Ge2SbGaTe5 (P3m1, #156), +1.5% isotropic strain within the (0001) plane | LDA (remark: doubtful) | average DOS within approximately ±0.2 eV of the Fermi level: 0.261 states/eV per atom
MoS2, free-standing 2D crystal | PBE (remark: doubtful) | hole effective mass (harmonic mean over directions): 3.138 mₑ
AlN, applied [0001]–[11-20] shear of +2.4% | PW91 | electron effective mass m*: 0.30 mₑ
In5N2Sb3 (I-4m2, #119), -0.8% isotropic strain within the (001) plane | PBE | V/N: 26.8 Å³/atom
rock-salt HfN (Fm-3m), -2.4% biaxial strain in the (001) plane | PBE | average DOS within approximately ±0.2 eV of the Fermi level: 0.297 states/eV per atom | Fermi-surface average of v_F: 10.88 10⁵ m/s | strain energy per atom: 30.43 meV/atom | average of the two in-plane principal stresses (tension taken as positive): -18.49 GPa
Pb2SbVO6 (Amm2) | PBE | average DOS within approximately ±0.2 eV of the Fermi level: 0.293 states/eV per atom | spin polarization near E_F: 84.10 % | highest spin moment of any atom: 1.375 μB
NaFeF3 (Cmcm, #63), AFM stacking of FM (001) layers | PBEsol | ρ_calc: 3.974 g/cc | avg. NN distance r_NN: 2.104 Å
SnO, free-standing 2D crystal, biaxial strain ε_∥ = -0.8% | HSE06@PBE | ionization potential (IP): 6.00 eV
HfWN2 (P-3m1, #164) | SCAN (remark: doubtful) | Fermi-surface average of v_F: 4.033 10⁵ m/s
TiSiO4 (Cmmm, #65) | r2SCAN | computed direct gap E_g,dir: 1.486 eV
HfGeSi2O8 (I-4m2, #119), -1% isotropic strain within the (110) plane | HSE06@PBE | computed direct gap E_g,dir: 3.400 eV
Mg6ZnO7 (R-3m, #166), ε_[11-20] = +1%, uniaxial | PBEsol | electron effective mass m*: 0.41 mₑ
ordered Hf0.5Ti0.5S2 (Cmmm, #65) | PBE | maximum first-shell bond length around titanium: 2.517 Å
ordered W0.5Mo0.5Te2, free-standing 2D crystal, biaxial strain ε_∥ = +1.6% | PBEsol | lowest q = 0 optical phonon frequency ν_opt (minus sign if imaginary): 71.09 cm⁻¹
TaWS4 (P-6m2, #187), -0.5% isotropic strain within the (0001) plane | PBE+D3(BJ) | lattice parameter a: 3.210 Å | c-axis lattice parameter: 12.04 Å | ρ_calc: 7.616 g/cc | avg. NN distance r_NN: 2.432 Å | shortest S–neighbor distance in the first coordination shell: 2.418 Å | maximum first-shell bond length around sulfur: 2.446 Å
MnNbSi2 (P21), +0.8% uniaxial strain along [010] | MACE-MPA-0 (machine-learned potential) | V/N: 14.5 Å³/atom